DFT results

Q: What does PBE+D3 give for NaAlSi2O6 jadeite (+0.75% (001) biaxial strain)?
A: The calculated Eg^dir is 5.470 eV.

Q: What does PBE give for Hg2CrO4 (space group I4/mmm)?
A: The volume is 13.1 Å³/atom.

Q: What does rev-vdW-DF2 give for SnGeO2 (space group Cmc21)?
A: The conduction-band effective mass is 0.42 mₑ.

Q: What does GW (G0W0@PBE) give for InGa3TeSe3 (space group P3m1)?
A: The calculated Eg^dir is 1.049 eV.